Si (Fd-3m), recoiling Si atom, bonded to 4 Si, 144-atom cell at 0 K, kicked along [1 0.31 -0.38], 56° from pointing at a bonded neighbour, on a line that passes 0.2 Å from the Si atom 4.5 Å ahead, one trajectory after a recoil of 17.2 eV by r2SCAN molecular dynamics => kinetic energy of the struck atom (at 4.17 fs) 16.07 eV, kinetic energy of the struck atom (at 5.24 fs) 15.53 eV, kinetic energy of the struck atom (at 7.44 fs) 14.37 eV, kinetic energy of the struck atom (at 10.91 fs) 12.81 eV, kinetic energy of the struck atom (at 17.07 fs) 11.28 eV, kinetic energy of the struck atom (at 25.06 fs) 8.72 eV
rutile germanium oxide, Mo substituting for Ge by HSE06 => highest stable charge 2 e
monoclinic HfO₂(010) slab contacted on both sides by TiN(001), with a surplus of 3.7 O atoms nm⁻², Hf atom (bonded to 6 O at 1.99 to 2.21 Å; bonded to the added O; 3.1 Å into the monoclinic HfO2(010) from the electrode's outer plane) at interstitial O (1.7 Å into the monoclinic HfO2(010) from the electrode's outer plane) in a stack by r2SCAN ΔSCF (remark: atoms' shifts narrowly missed their lab check; one small model of the interface; includes a wider rearrangement of the stack; a final state screened by an electron from the metal, up to 1 eV under the poorly screened one; the oxide's binding energies are probably too high) => difference of the Hf 4f binding energy from that of gaseous HfF4 (the solid's counted from the Fermi level, and the gas's from the vacuum level) -8.68 eV
gaseous AlH2(NEtMe), name: (ethylmethylamido)dihydridoaluminium by ωB97M-V//ωB97X-D3(BJ) (remark: the ion is at best metastable) => Al 3p share of the extra electron's orbital in the relaxed anion 68 %, Al 3s share of the extra electron's orbital in the relaxed anion 12 %, N 2p share of the extra electron's orbital in the relaxed anion 8 %, H 1s share of the extra electron's orbital in the relaxed anion 7 %, share of the extra electron's orbital in the relaxed anion that lies outside the free atoms' occupied shells 6 %, root-mean-square radius of the extra electron's orbital in the relaxed anion 2.5 Å
Sc substituting for W in free-standing monolayer 2H-WS₂ by dielectric-dependent range-separated hybrid r2SCAN (remark: such values missed their lab check) => transition level above valence band (+1/0) 0.27 eV, transition level below conduction band (+1/0) 2.66 eV, transition level relative to the vacuum level (+1/0) -6.16 eV, transition level above valence band (0/-1) 1.29 eV, transition level below conduction band (0/-1) 1.64 eV, transition level relative to the vacuum level (0/-1) -5.15 eV
the aqueous cleavage of the Si-O bond of Si(OH)3-OSi(OH)3 (a cluster model of SiO2) by acid hydrolysis with H3O⁺, 3 further explicit waters, etchant at 1 mol/L, associative path by B3LYP-D4/C-PCM (remark: this method missed its lab check; probably too high, as the hydronium must stay beside the bond) => Gibbs energy rise at 25 °C (between the two points that set ωB97M-V's barrier) 96.9 kJ/mol
OH⁻ attack on SiH₂(SiH₃)-H (a cluster representing silicon) with Si–H cleavage in water, 3 additional explicit water molecules, 1 M etchant, associative pathway, not the lowest path found by DLPNO-CCSD(T)/CBS//B3LYP-D4 plus ωB97M-V/SMD solvation (remark: this method missed its lab check) => Gibbs energy barrier at 25 °C (largest rise from the reactants or any minimum reached first) 89.3 kJ/mol
zinc-blende Ge₀.₅Si₀.₅, Ni substituting for Si, ordered model, charge q = 0, n_def = 1×10²⁰ cm⁻³ by PBEsol (partly with r2SCAN force constants) + T-matrix and Boltzmann transport (remark: the same calculation in r2SCAN missed its lab check; rough, as its electronic state depends on the k-points; the real, disordered material conducts heat much less well; the force constants are rough; sensitive to a small gap between the defect's levels) => lattice thermal conductivity at 300 K (with only the defect's mass change) 91.1 W/(m K), lattice thermal conductivity at 300 K (with only the defect's force-constant change) 23.8 W/(m K)
amorphous HfO₂ film surface with an areal OH density of 6.7/nm², Mo(CO)6 adsorbed, 1.19 nm² surface unit cell by ωB97M-V//r2SCAN+rVV10 (remark: not checked against measurements; one patch of a glass that a learned potential made) => molecular adsorption energy (negative if bound) -0.81 eV
amorphous SiO₂ capped with amorphous HfO₂, O vacancy (charge +2; 3.1 Å into the amorphous SiO2 from the interface; nearest its centre are O at 1.3 Å, O at 2.0 Å and Si at 2.2 Å) in a stack by PBEsol on HSE06 geometries (remark: atoms' shifts narrowly missed their lab check; one small model of the interface; includes a wider rearrangement of the stack) => initial-state O 1s binding-energy shift caused by the defect (one atom 1.3 Å from the defect's centre) 0.20 eV, initial-state O 1s binding-energy shift caused by the defect (one atom 2.0 Å from the defect's centre) 1.96 eV, initial-state Si 2p binding-energy shift caused by the defect (one atom 2.2 Å from the defect's centre, the lower in value of 2 sorts there) 0.28 eV, initial-state Si 2p binding-energy shift caused by the defect (one atom 2.2 Å from the defect's centre, the higher in value of 2 sorts there) 1.87 eV, initial-state O 1s binding-energy shift caused by the defect (one atom 2.5 Å from the defect's centre) 1.92 eV, initial-state O 1s binding-energy shift caused by the defect (one atom 2.7 Å from the defect's centre, the lower in value of 2 sorts there) 0.33 eV
solid Ti(C10H21N3)(C5H5)2 (C10H21N3 has SMILES CC(C)N=C([N-]C(C)C)[N-]C(C)C), molecular crystal, space group P21/c, 4 formula units per primitive cell by r2SCAN-D4//rev-vdW-DF2 (remark: the same calculation in rev-vdW-DF2 missed its lab check on differences between like compounds; the crystal's bond lengths may be wrong, to judge by measurements) => static sublimation energy (no vibrations) 110.4 kJ/mol, sublimation enthalpy at 298 K (estimated as the static energy minus 2RT) 105.4 kJ/mol, D4 dispersion part of the static sublimation energy 76.1 kJ/mol
gas-phase reaction WOCl4(thf) → WOCl4 + THF, thf: tetrahydrofuran by a collision-limit estimate on CCSD(T)//PBE0-D3(BJ) (remark: not checked against measurements) => log10 of an upper bound on the high-pressure rate constant in s⁻¹ (200 °C) 9.0, log10 of an upper bound on the high-pressure rate constant in s⁻¹ (300 °C) 10.7, log10 of an upper bound on the high-pressure rate constant in s⁻¹ (400 °C) 11.9